1. am-InGaZnO₄, O atom (bonded to 2 Ga and 1 Zn; 2.94 Å from the defect) at an O vacancy (charge +2; the missing O was bonded to 2 Ga and 1 Zn; nearest metals Zn at 1.9 Å, Ga at 2.1 Å, Ga at 2.7 Å, In at 3.6 Å and Ga at 3.8 Å): HSE06 on r²SCAN geometries (remark: such values missed their lab check; a learned potential made the glass; includes a lasting rearrangement of the glass) C_Q(¹⁷O) 5.09 MHz
2. amorphous In-Ga-Zn oxide (In:Ga:Zn = 3:1:1), O atom (bonded to 3 In and 1 Zn; 3.06 Å from the defect) at an O vacancy holding one H (charge -1; as H on metal; the missing O was bonded to 3 In and 1 Ga; nearest metals Ga at 1.7 Å, In at 2.4 Å, In at 2.6 Å, In at 2.9 Å and In at 3.4 Å): LAK on r²SCAN geometries (remark: such values missed their lab check; a learned potential made the glass; it may ionize in a larger cell; metals trap two of the electrons, and in HSE06 such forms are almost never as stable as charge +1; includes a lasting rearrangement of the glass) C_Q(¹⁷O) -2.20 MHz
3. amorphous In-Ga-Zn oxide (In:Ga:Zn = 2:2:1), O atom (bonded to 1 In and 2 Ga at 1.85 to 2.05 Å), defect-free, quenched sample 8: HSE06 on r²SCAN geometries (remark: such values missed their lab check; a learned potential made the glass) C_Q(¹⁷O) 4.96 MHz
4. gallium zinc oxide (amorphous, 2 Ga per 1 Zn), O atom (bonded to 2 Ga and 1 Zn; 3.08 Å from the defect) at an O vacancy holding one H (charge +1; as H on metal; the missing O was bonded to 3 Ga; nearest metals Ga at 1.8 Å, Ga at 2.0 Å, Ga at 2.3 Å, Zn at 3.2 Å and Ga at 3.3 Å): LAK on r²SCAN geometries (remark: such values missed their lab check; a learned potential made the glass) C_Q(¹⁷O) 4.39 MHz
5. amorphous In-Ga-Zn-O (In:Ga:Zn = 4:1:1), O atom (bonded to 3 In and 1 Ga; 3.01 Å from the defect) at interstitial H (charge +1; as a hydroxyl; nearest metals In at 2.7 Å, In at 2.7 Å, In at 2.8 Å, In at 3.0 Å and In at 3.1 Å): r²SCAN (remark: such values missed their lab check; a learned potential made the glass; the structure isn't a minimum in HSE06; includes a lasting rearrangement of the glass) C_Q(¹⁷O) 3.17 MHz, electric-field-gradient (EFG) asymmetry η 0.49
6. amorphous In-Ga oxide (In:Ga = 1:1), O atom (bonded to 2 In and 1 Ga; 3.05 Å from the defect) at an O vacancy (charge +2; the missing O was bonded to 1 In and 3 Ga; nearest metals In at 2.0 Å, Ga at 2.3 Å, Ga at 2.5 Å, Ga at 2.6 Å and Ga at 2.9 Å): LAK on r²SCAN geometries (remark: such values missed their lab check; a learned potential made the glass) C_Q(¹⁷O) 5.70 MHz
7. indium zinc oxide (amorphous, 1 In per 5 Zn), O atom (neighbours Zn at 1.90 Å (which has 4 O), Zn at 1.93 Å (4 O), In at 2.04 Å (4 O); 2.77 Å from the defect) at an O vacancy holding two H (charge 0; as two H on metals; the missing O was bonded to 3 In; nearest metals In at 2.0 Å, In at 2.3 Å, In at 2.8 Å, Zn at 3.5 Å and Zn at 3.6 Å): r²SCAN (remark: such values missed their lab check; a learned potential made the glass) C_Q(¹⁷O) 4.73 MHz, electric-field-gradient (EFG) asymmetry η 0.34
8. indium zinc oxide (amorphous, 1 In per 1 Zn), O atom (bonded to 3 In and 1 Zn; 3.96 Å from the defect) at interstitial H (charge +1; as a hydroxyl; nearest metals Zn at 2.4 Å, Zn at 2.6 Å, In at 2.6 Å, In at 2.8 Å and In at 3.0 Å): LAK on r²SCAN geometries (remark: such values missed their lab check; a learned potential made the glass) C_Q(¹⁷O) 2.15 MHz
9. amorphous In-Ga-Zn-O (In:Ga:Zn = 3:1:2), O atom (bonded to 2 In and 1 Ga at 1.83 to 2.43 Å), undefected host, quenched structure no. 3: LAK on r²SCAN geometries (remark: such values missed their lab check; a learned potential made the glass) C_Q(¹⁷O) 5.64 MHz
10. amorphous In-Ga-Zn-O (In:Ga:Zn = 5:1:6), O atom (bonded to 1 In, 1 Ga and 2 Zn; 2.82 Å from the defect) at interstitial H (charge -1; as H on metal; nearest metals Zn at 1.7 Å, In at 2.0 Å, In at 2.6 Å, Zn at 3.0 Å and Ga at 3.1 Å): HSE06 on r²SCAN geometries (remark: such values missed their lab check; a learned potential made the glass; usually not the lowest form at this charge) C_Q(¹⁷O) -3.04 MHz
11. amorphous In-Ga-Zn oxide (In:Ga:Zn = 4:2:3), O atom (bonded to 2 In and 1 Zn; 3.95 Å from the defect) at an O vacancy holding one H (charge +1; as H on metal; the missing O was bonded to 1 In, 1 Ga and 2 Zn; nearest metals Ga at 1.7 Å, Zn at 2.1 Å, In at 2.5 Å, Zn at 2.8 Å and Zn at 3.5 Å): r²SCAN (remark: such values missed their lab check; a learned potential made the glass) C_Q(¹⁷O) 5.37 MHz, electric-field-gradient (EFG) asymmetry η 0.61
12. amorphous In-Ga-Zn oxide (In:Ga:Zn = 1:4:1), O atom (bonded to 2 In and 1 Ga at 1.85 to 2.14 Å), defect-free, quenched sample 2: HSE06 on r²SCAN geometries (remark: such values missed their lab check; a learned potential made the glass) C_Q(¹⁷O) 5.55 MHz